Compound, Symmetry, Functional, Result
intermetallic ZrPd2Pt5, I4/mmm, r²SCAN, "per-atom electron population of the occupied Zr(4d) states 2.9; zirconium 4d band centre (filled states only, Fermi level at zero) -3.84 eV; per-atom electron population of the occupied Pd(4d) states 9.3; palladium 4d band centre (filled states only, Fermi level at zero) -2.56 eV; per-atom electron population of the occupied Pt(5d) states 8.9; platinum 5d band centre (filled states only, Fermi level at zero) -3.42 eV"
potassium silver gold oxide (K2AgAuO4), Amm2, r2SCAN shifted to the HSE06 gap, computed E_onset − Eg 0.72 eV; absorption threshold for vertical transitions at α = 10 μm⁻¹ 3.32 eV; α_dir(589 nm) 0.00 per μm; ideal solar cell efficiency for a 0.5 μm thick absorber with direct absorption only 3.7 %